indium aluminum gallium selenide (InAlGa2Se6) (Cm, no. 8)
functional: GGA-PBEsol
remark: doubtful
ε(0): 17.5

Be2Zn3Se4Te (R3m)
functional: GGA-PBEsol
calculated band-gap energy: 1.53 eV

SiO2 (Pnma, no. 62)
functional: GGA-PBEsol
ω_max(Γ) of the simulation cell: 1192 cm-1

BaSrAg2P2 (P-3m1)
functional: vdW-DF2
lowest optical-branch frequency at the BZ center (negative for an imaginary mode): 65.29 cm-1

ordered Sr0.5Ca0.5Cl2 (Cmmm, no. 65)
functional: GGA-PBEsol
ΔEf: -2.49 eV atom⁻¹

ordered Hg0.5Zn0.5Te (I-42d, no. 122), pressure: 3 GPa
functional: HSE
calculated minimum vertical band gap: 1.186 eV

full-Heusler MnCo2Sn, under uniaxial strain of +1.5% in the [110] direction
functional: r2SCAN+rVV10
electronic density of states near the Fermi level (within about 0.2 eV): 0.428 states/eV per atom
average Fermi velocity: 4.885 10⁵ m/s
spin polarization near the Fermi level: 20.12 %
largest atomic spin magnetic moment: 3.451 μB
E(ε) − E(0): 2.244 meV/atom
applied uniaxial stress (σ > 0 for tension): 3.671 GPa
observed: unstrained MnCo2Sn (L2_1, Fm-3m): ordered moment 4 μB (for Mn)

MgCd2STe2 (C2, no. 5)
functional: PET-OMAD-S (machine-learned potential)
ω_max(Γ) of the simulation cell: 288.2 cm-1